Simulation summary

| Compound | Space group | Functional | Result |
|---|---|---|---|
| FeCo2Al3 | P4/mmm | r²SCAN | field gradient Vzz (Fe) -4.04 ×10²¹ V/m²; field gradient's asymmetry (Fe) 0.00; field gradient Vzz (Co) 2.21 ×10²¹ V/m²; field gradient's asymmetry (Co) 0.00; quadrupole coupling size (Co) 22.4 MHz; highest NQR line (Co) 4.80 MHz |
| Na₃Ba₂EuBiSb₂ | Amm2 | r2SCAN+rVV10 | field gradient Vzz (Ba) 9.92 ×10²¹ V/m²; field gradient's asymmetry (Ba) 0.11; quadrupole coupling size (Ba) 56.6 MHz; highest NQR line (Ba) 28.4 MHz; field gradient Vzz (Eu) 10.5 ×10²¹ V/m²; field gradient's asymmetry (Eu) 0.08 |